Calculated properties

Formula, Symmetry, Case, Theory, Result
trigonal Si3C, "P3m1, trigonal", ε_biax = +2.4% in the (0001) plane, Tersoff (force field), elastic strain energy 3.728 meV/atom; direction-averaged in-plane stress σip (positive for tension) 3.100 GPa
β-WP2, -, uniaxially strained by +1% along [010], PET-MAD-S 1.6 (machine-learned potential), elastic strain energy 1.506 meV/atom; uniaxial stress (tension positive) 3.303 GPa